{"formula": "P-4m2 InGaSb2(112) [zincblende (110)] on I-42d CdSnAs2(110), fit 2", "xc": "r2SCAN+rVV10 with HSE06 band edges", "remark": "not checked against measurements", "valence-band offset (InGaSb2 minus CdSnAs2) [eV]": 0.57, "conduction-band offset (InGaSb2 minus CdSnAs2) [eV]": 0.49}
{"formula": "Zr3Ti on top of a-ZrO2", "xc": "r²SCAN", "remark": "a learned potential made the glass", "workfunction of the detached gate metal [eV]": 3.485, "work of adhesion Wad for rigid separation [J m⁻²]": 4.304}
{"formula": "Ta2Si/Si(111) Schottky junction, with interfacial Mg", "xc": "r²SCAN", "interfacial energy σ [J m⁻²]": 1.27}
{"formula": "LaIr2/β-Ga2O3(100) Schottky junction", "xc": "r²SCAN", "interfacial energy σ [J m⁻²]": -1.41}
{"formula": "Fm-3m Ag(111) on R-3 BiI3(0001)", "xc": "r2SCAN+rVV10", "remark": "this method failed a lab check: work of separation", "work of interfacial separation [J m⁻²]": 0.47}
{"formula": "Si0.5Ge0.5/Si(001) heterojunction with Cl incorporated interstitially at the interface", "case": "1.69×10¹⁴ per cm²", "xc": "r²SCAN", "remark": "the alloy is an ordered stand-in", "energy difference, interstitial in the Si interior minus principal interface site [eV]": 0.09, "ΔE (interface interstitial minus main interface site) [eV]": 0.00, "interstitial site energy in the bulk-like region of Si0.5Ge0.5, referenced to the main interfacial site [eV]": 0.02}
{"formula": "Hf-terminated SrHfO3(101) covered by CuPd(110)", "xc": "r2SCAN+rVV10", "interface spacing [Å]": 2.07}
{"formula": "P63/mmc Dy(10-11) on Fm-3m CaTe(100)", "xc": "r2SCAN+rVV10", "remark": "this method failed a lab check: work of separation", "work of interfacial separation [J m⁻²]": 1.11}
{"formula": "Au3In/Ge(001) Schottky junction", "xc": "r²SCAN", "interfacial energy σ [J m⁻²]": 0.40}
{"formula": "ZrPtGe(100) (Pnma) contact to PbTiO3(100) (Pm-3m)", "xc": "r2SCAN+rVV10 with HSE06 band edges", "remark": "this method failed a lab check: a barrier's change between two metals on one substrate", "Schottky barrier to the conduction band [eV]": 0.13, "Schottky barrier to the valence band [eV]": 2.57}
{"formula": "Mo2GaC(0001) (P63/mmc) contact to BAs(110) (F-43m)", "xc": "r2SCAN+rVV10 with HSE06 band edges", "remark": "this method failed a lab check: a barrier's change between two metals on one substrate", "Schottky barrier to the conduction band [eV]": 1.31, "Schottky barrier to the valence band [eV]": 0.45}
{"formula": "RuAl(110) on YF3(001) (β-YF3 structure)", "xc": "r2SCAN+rVV10 with HSE06 band edges", "Schottky barrier to the conduction band [eV]": 4.16}